Compound; Space group; System; Method; Remark; Result; expt.
CaIrInGa2Al; Pmma; point defect Zr_Ca, 1 in 4; HISS; -; electronic DOS in a window of about ±0.4 eV centered on the Fermi energy 0.162 states/eV per atom; -
Ca2Pt4GaSi3; C222; As substituting for Si (5-fold site), 1 in 9; rev-vdW-DF2; -; electronic DOS in a window of about ±0.4 eV centered on the Fermi energy 0.412 states/eV per atom; -
CaPd2Au4; I4/mmm; point defect Cd_Au, 1 in 16; DFT (r2SCAN); -; electronic DOS in a window of about ±0.4 eV centered on the Fermi energy 0.314 states/eV per atom; -
WVS3Te; P3m1; point defect As_S (site 5 of 6), 1 in 18; optB86b-vdW; -; "electronic DOS in a window of about ±0.4 eV centered on the Fermi energy 0.378 states/eV per atom; spin polarization ratio near the Fermi energy -10.24 %; total spin moment per cell 2.27 μ_B; maximum spin magnetic moment on a single atom 0.654 μ_B"; -
Ta5NbRh2; P-4m2; point defect V_Ta^{0} (site 2 of 2), 32-atom cell; hybrid DFT (HSE06); -; electronic DOS in a window of about ±0.4 eV centered on the Fermi energy 0.526 states/eV per atom; -
Ta3MoS6Se2; Imm2; point defect Se_i^{0}, 24-atom cell; DFT (r2SCAN); -; electronic DOS in a window of about ±0.4 eV centered on the Fermi energy 0.317 states/eV per atom; -
La2Ir2RuNi; C2/m; -; DFT (r2SCAN); doubtful: the average over energy may be far from the value at the Fermi level itself, and can even change the other way; electronic DOS in a window of about ±0.4 eV centered on the Fermi energy 0.787 states/eV per atom; -
MgRhCuSn; F-43m; -; DFT (r2SCAN); -; electronic DOS in a window of about ±0.4 eV centered on the Fermi energy 0.391 states/eV per atom; -
D03 Mn3Si; -; -; r²SCAN+rVV10; doubtful: the cell isn't fully relaxed; "electronic DOS in a window of about ±0.4 eV centered on the Fermi energy 0.514 states/eV per atom; spin polarization ratio near the Fermi energy 98.55 %; maximum spin magnetic moment on a single atom 2.968 μ_B"; ordered moment = 0.19 μB (DO3, for Mn, A,C site)
C15 NbCr2; Fd-3m; Ge substituting for Cr, 1 in 16; DFT (r2SCAN); -; electronic DOS in a window of about ±0.4 eV centered on the Fermi energy 0.901 states/eV per atom; -
Ni3AgCu2Sn2; P-4m2; -; r²SCAN+SOC; -; electronic DOS in a window of about ±0.4 eV centered on the Fermi energy 0.499 states/eV per atom; -
Mg5Y; R32; point defect V_Mg^{0} (next to 9 Mg and 3 Y), 24-atom cell; MGGAC; -; electronic DOS in a window of about ±0.4 eV centered on the Fermi energy 0.565 states/eV per atom; -
Ta2Nb3Ru5; P2/m; Hf substituting for Ta, 1 in 6; DFT (r2SCAN); -; electronic DOS in a window of about ±0.4 eV centered on the Fermi energy 0.568 states/eV per atom; -
CaCu6Al6; C2/m; neutral Al-on-Cu antisite (site 1 of 2), 26-atom cell; hybrid DFT (HSE06); -; electronic DOS in a window of about ±0.4 eV centered on the Fermi energy 0.208 states/eV per atom; -
Ta3Ti2C5; R-3m; -; DFT (PBEsol); -; electronic DOS in a window of about ±0.4 eV centered on the Fermi energy 0.291 states/eV per atom; -
Ti3Ni4; R-3; -; HISS; -; electronic DOS in a window of about ±0.4 eV centered on the Fermi energy 0.448 states/eV per atom; -
HfN; P63/mmc; point defect C_N, 1 in 24; hybrid DFT (HSE06); -; electronic DOS in a window of about ±0.4 eV centered on the Fermi energy 0.195 states/eV per atom; -
Ti3Si; Pm-3n; -; DFT (r2SCAN); -; electronic DOS in a window of about ±0.4 eV centered on the Fermi energy 1.349 states/eV per atom; -
U4Re7Si6; Im-3m; point defect Zn_Si, 1 in 12; hybrid DFT (HSE06); -; electronic DOS in a window of about ±0.4 eV centered on the Fermi energy 0.491 states/eV per atom; -
PdTa2Te6; C2/m; -; optB86b-vdW; -; electronic DOS in a window of about ±0.4 eV centered on the Fermi energy 0.320 states/eV per atom; -
Sc3CuO; Cmcm; -; DFT (r2SCAN); -; electronic DOS in a window of about ±0.4 eV centered on the Fermi energy 0.764 states/eV per atom; -
TiMo2Al8; Cm; -; hybrid DFT (HSE06); -; electronic DOS in a window of about ±0.4 eV centered on the Fermi energy 0.289 states/eV per atom; -
Hf10Ge7; P-31m; -; DFT (PBEsol); -; electronic DOS in a window of about ±0.4 eV centered on the Fermi energy 0.540 states/eV per atom; -
antiperovskite Co3PdN; -; point defect In_Pd, 1 in 8; DFT (r2SCAN); -; "electronic DOS in a window of about ±0.4 eV centered on the Fermi energy 0.612 states/eV per atom; spin polarization ratio near the Fermi energy -72.28 %; total spin moment per cell 42.77 μ_B; maximum spin magnetic moment on a single atom 1.774 μ_B"; -